First-principles data

## tetragonal vanadium platinum silicide V2PtSi2 (P4/mbm, no. 127)
PBEsol results
E_f: -0.60 eV atom⁻¹

## tetragonal ordered LaFeGe0.5Si0.5 (P4mm, no. 99), neutral vacancy on the Ge sublattice, cell size N_atoms = 24
vdW-DF-C09 results
density of states within about 0.4 eV of the Fermi energy: 1.063 states/eV per atom

## monoclinic hafnium tantalum titanium selenide HfTaTi2Se8 (Cm, no. 8), atomically thin sheet, number of layers: 2
LDA results
density of states within about 0.2 eV of the Fermi energy: 0.417 states/eV per atom

## rhombohedral potassium sodium yttrium iodide KNa2YI6 (R3, no. 146), neutral H at an interstitial site, cell size N_atoms = 30
mBEEF results
calculated HOMO-LUMO energy gap ΔEHL: 1.289 eV

## rhombohedral Bi2S2Te (R-3m, no. 166), atomically thin sheet, 1 ML
optB86b-vdW results
electron affinity (EA): 5.00 eV

## hexagonal Ca-V-Ir compound Ca2VIr3 (P6_3/mmc, no. 194), substitutional Ti impurity at the vanadium site, site fraction 1/6
PET-OMat-S (machine-learned potential) results
substitution energy E_sub: -0.90 eV

## rhombohedral Mg-Sc-Pd-Sn compound MgSc2Pd4Sn (R-3m, no. 166), (11-20)-oriented surface, 11.4 Å slab
vdW-DF2 results
calculated bandgap: 0.00 eV

## tetragonal Ca-Ta-Ir compound CaTaIr (P4/nmm, no. 129)
PBEsol results
V/N: 23.0 Å3/atom

## β1-AlCu3, substitutional Ru impurity at the Al site, site fraction 1/8
PBEsol results
substitution energy E_sub: 1.97 eV

## Hf4GeSi (I422), neutral Hf vacancy, 24-atom cell, from the pure elements
vdW-DF-C09 results
remark: doubtful: it includes the strain energy of another functional's geometry
formation energy E_f: 4.54 eV

## Sb2Se2Te (R-3m), Ga substituting for Sb, 1 in 26
r²SCAN+D3(BJ) results
substitution energy E_sub: -0.45 eV

## orthorhombic La-Pd-Cu compound La2Pd2Cu (Immm, no. 71), (100)-oriented surface, 4.5 Å slab
HISS+SOC results
remark: doubtful
density of states within about 0.2 eV of the Fermi energy: 0.648 states/eV per atom